DFT results

Formula; Space group; Case; Method; Remark; Result
O interstitial in amorphous In-Ga-O (In:Ga = 1:2); -; per-site values, averaged; HSE06 hybrid DFT; "a learned potential made the glass; not checked against measurements, and a related check on crystals missed"; transition level ε(0/−2) measured from the VBM 1.66 eV
beta-Si3N4; P63/m; Os on Si's site, net spin 1 μB at charge +1 and 0 μB at charge 0; HSE06 hybrid DFT; -; "transition level ε(+1/0) measured from the VBM 1.51 eV; donor ionization energy (+1/0) 4.25 eV"
c-indium sesquioxide; -; technetium dopant on an indium site (Tc_In), most stable configuration of each charge state; DD-r2SCAN; not checked against measurements; "transition level ε(+3/+2) measured from the VBM 0.93 eV; ∂(ε(+3/+2) − E_VBM)/∂P -28 meV/GPa; pressure coefficient of E_C − ε(+3/+2) 64 meV/GPa"
monoclinic HfO2; P21/c; N on O's site, on the 4e site with 3 Hf + 1 O neighbours at a mean 2.19 Å; HSE06 hybrid DFT; "the host's gap may be too narrow; not checked against measurements"; "transition level ε(+4/+3) measured from the VBM 1.18 eV; transition level ε(+4/+3) measured down from the CBM 4.50 eV; acceptor ionization energy (0/−1) 2.15 eV; transition level ε(0/−1) measured down from the CBM 3.54 eV"